First-principles data

r²SCAN+rVV10 gives RbTlNpTe3 [P21/m] a maximum local spin magnetic moment μ$_{spin}$ within a sphere of 3.62 μ_B.
HSE06 hybrid DFT predicts that CsAgBe2F6 [C2/c] has a theoretical band gap E$_{g}$ of 5.39 eV.
r2SCAN meta-GGA gives PrPd2Si2 [I4/mmm] an optical reflectivity R at 450 nm of 34 %, an optical reflectivity R at 550 nm of 48 %, an optical reflectivity R at 633 nm of 54 % and an optical reflectivity R at 650 nm of 56 %.
r2SCAN meta-GGA predicts that rhombohedral Ba-Ni-Cu-Zn compound BaNiCuZn [R3m] has a Ba 5d partial density of states at the Fermi level per eV per Ba atom of 0.60, a Ni 3d partial density of states at the Fermi level per eV per Ni atom of 0.55, a Cu 3d partial density of states at the Fermi level per eV per Cu atom of 0.10 and a Zn 3d partial density of states at the Fermi level per eV per Zn atom of 0.014.
r2SCAN meta-GGA predicts that Fe6Si5 [C2/m] has a cell volume per atom of 11.7 Å³/atom.
r²SCAN+rVV10 predicts that C9H20N2O4 [Cmc21] has an energy above the convex hull of 210 meV/atom, a cohesive energy E$_{c}$ of 4.21 eV per atom and a ρ$_{calc}$ of 1.33 g cm⁻³.
r2SCAN meta-GGA predicts that hemimorphite (Zn$_{4}$Si$_{2}$O$_{7}$(OH)$_{2}$·H$_{2}$O) has an electron band mass of 0.43 m_e.
r2SCAN meta-GGA gives orthorhombic Fe-Pt-Cu compound Fe$_{2}$PtCu [Cmmm] an average interband ε₂ between 800 and 2500 nm of 28.
r2SCAN meta-GGA gives tetragonal Y$_{2}$Ge$_{2}$Bi [P4/mbm] a number of electrons in occupied 4d states per Y atom of 2.1, a band center ε_4d − E$_{F}$ of occupied Y states of -2.69 eV, a number of electrons in occupied 4s states per Ge atom of 1.4, a band center ε_4s − E$_{F}$ of occupied Ge states of -8.77 eV, a number of electrons in occupied 4p states per Ge atom of 2.9 and a band center ε_4p − E$_{F}$ of occupied Ge states of -3.07 eV.
r2SCAN meta-GGA gives recoil-free γ-ray resonance absorption by iridium-193 in tetragonal Ir-Pt-In compound Ir$_{4}$PtIn$_{5}$ [P4/mmm] a mean isomer shift δ with respect to metallic iridium of -1.33 mm/s.
r2SCAN meta-GGA gives Sr2PdAl3 [P63/mmc] an imaginary part of the dielectric constant due to interband transitions at 3 eV of 11 and an imaginary part of the dielectric constant due to interband transitions at 5 eV of 6.4.
r²SCAN+rVV10 gives orthorhombic barium zinc zirconium sulfide (Ba$_{2}$ZnZrS$_{5}$) [Cmc2$_{1}$] an elastic constant C$_{11}$ of 114 GPa, an elastic constant C$_{12}$ of 30.8 GPa, an elastic constant C$_{13}$ of 36.6 GPa, an elastic constant C$_{22}$ of 68.4 GPa, an elastic constant C$_{23}$ of 39.4 GPa and an elastic constant C$_{33}$ of 76.7 GPa.